Calculated properties

| compound | case | theory | remark | E_vac(with adsorbate) − E_vac(without adsorbate) [eV] |
|---|---|---|---|---|
| surface of dried amorphous SiO₂, with exposed Si atoms under strain and 1.4 free OH per square nanometre | intact adsorbed H2O2, surface concentration Γ = 0.69 nm⁻² | r2SCAN on r2SCAN+rVV10 geometries | one small patch, and a learned potential made the glass; the surface is metastable, as it has a lower form | -0.10 |
| amorphous Al2O3 with 7.2 OH per nm² | intact adsorbed acetone, coverage 0.90 per nm² | r2SCAN on r2SCAN+rVV10 geometries | one small patch, and a learned potential made the glass; the surface is metastable, as it has a lower form | -1.00 |